{"compound": "bilayer of GaSe-type GaInS2 (S-Ga-In-S from the bottom) with its upper layer shifted 1/6 of the cell's long diagonal from AbbA AccA stacking", "system": "sites lettered from the bottom, anions in capitals, AbbA BaaB is at 1/3", "method": "r2SCAN+rVV10", "remark": "not checked against measurements", "energy difference from the AbbA BaaB stacking [meV per unit cell]": 45.14, "perpendicular distance between facing atomic planes of neighbouring layers [Å]": 3.486, "out-of-plane potential difference (top minus bottom, in vacuum) [mV]": -769.8}